At the HSE06@PBE level, the (010) facet of Ge3SSeTe [Cm] (5.9 Å thick) shows a calculated energy band gap of 0.91 eV.